Simulation summary

- CaH2 (space group Fm-3m): PBEsol+D3 energy difference ΔE with respect to the Pnma phase 63.22 meV atom⁻¹
- hexagonal yttrium scandate (YScO$_3$) (space group #194): SCAN+rVV10 energy difference ΔE with respect to the Pnma phase 31.51 meV atom⁻¹
- rutile tin dioxide: RPA@r2SCAN energy difference ΔE with respect to the Pnma phase -171.5 meV atom⁻¹
- monoclinic hafnium palladium silicide (HfPdSi) (space group #12): LDA (remark: doubtful: it includes the strain energy of another functional's geometry) energy difference ΔE with respect to the Pnma phase 92.92 meV atom⁻¹
- AgTlTe (space group P4/nmm): rMS-RPBEl (remark: doubtful: it includes the strain energy of another functional's geometry) energy difference ΔE with respect to the Pnma phase -3.99 meV atom⁻¹
- orthorhombic lanthanum yttrium oxide (LaYO$_3$) (space group #74): PET-MAD-S 1.6 (machine-learned potential) energy difference ΔE with respect to the Pnma phase 30.87 meV atom⁻¹
- hexagonal tungsten phosphide (WP) (space group #194), initialized in the wurtzite phase: PET-OMAD-S (machine-learned potential) energy difference ΔE with respect to the Pnma phase 657.4 meV atom⁻¹
- hexagonal titanium platinum silicide (TiPtSi) (space group #189): r2SCAN+rVV10 (remark: doubtful: it includes the strain energy of another functional's geometry) energy difference ΔE with respect to the Pnma phase 45.32 meV atom⁻¹
- NiSi (space group Fm-3m): LDA (remark: doubtful: it includes the strain energy of another functional's geometry) energy difference ΔE with respect to the Pnma phase 563.0 meV atom⁻¹